DFT results

Compound & Space group & Method & Result \\
\hline
cesium magnesium plutonium bromide (Cs₂MgPuBr₆) & No. 225 & HSE06 & computed least direct gap 1.35 eV \\
LiYbSb & Pnma & r2SCAN & colour CIELAB (L*) 65; colour CIELAB (a*) -1; colour CIELAB (b*) -7; colour CIELAB (C*) 7 \\
Y-Mg-Pd-Zn compound Y₃Mg₃PdZn₂ & No. 189 & r2SCAN & elastic constant (C11) 94.6 GPa; elastic constant (C12) 39.3 GPa; elastic constant (C13) 56.3 GPa; elastic constant (C33) 75.4 GPa; elastic constant (C44) 43.9 GPa \\
barium palladium silicide (BaPd₃Si₂) & No. 12 & r2SCAN & plasma frequency 3.39 eV; rms Fermi velocity 4.46 ×10⁵ m/s; resistivity times mean free path 20.9 ×10⁻¹⁶ Ω m²; lowest plasma frequency 2.44 eV; highest plasma frequency 4.28 eV; resistivity times mean free path along best axis 15.2 ×10⁻¹⁶ Ω m² \\
Sc-Ni-Cu-Zn compound Sc₃Ni₂CuZn₃ & No. 189 & r2SCAN & colour CIELAB (L*) 80; colour CIELAB (a*) -2; colour CIELAB (b*) 1; colour CIELAB (C*) 2 \\
TiF3 & Cmmm & r2SCAN+U & hole mass (along a) 4.1 m_e; hole mass (along b) 9.0 m_e; hole mass (along c) 20 m_e \\
Sr₂N₂Br & No. 15 & r2SCAN shifted to the HSE06 gap & onset of direct absorption at 10 per μm 1.23 eV; efficiency of an ideal solar cell 0.5 μm thick by direct absorption 26.1 % \\
Fe₄Te₃Se & No. 1 & r2SCAN+rVV10 & mean Bader basin volume (Fe) 13.5 Å³; mean Bader basin volume (Te) 35.6 Å³; mean Bader basin volume (Se) 30.8 Å³ \\